Computed values

Experiment gives Al4C3 (R-3m) a formation enthalpy of -215.8 kJ/mol (298 K). At the r2SCAN+rVV10 level, rhombohedral Al4C3 [R-3m] shows an E_f of -0.23 eV per atom.
At the r2SCAN meta-GGA level, Li4Mg2Os2O9 [#12] shows an E_f of -1.97 eV per atom.
According to r2SCAN meta-GGA, Fe4Ni2B3 [#140] has an E_f of -0.22 eV per atom.
At the r2SCAN meta-GGA level, Zr2Rh [I4/mcm] shows an E_f of -0.58 eV per atom.
According to r2SCAN meta-GGA, ordered MoI1.5Cl1.5 [#9] has an E_f of -0.76 eV per atom.
At the GGA-PBE level, Ni3Os2Si2O12 [C2/m] shows an E_f of -1.26 eV per atom.
According to GGA-PBE, Mn3Co3As2S [P-62m] has an E_f of -0.22 eV per atom.
At the r2SCAN meta-GGA level, SrPbCu2O4 [I4mm] shows an E_f of -1.39 eV per atom.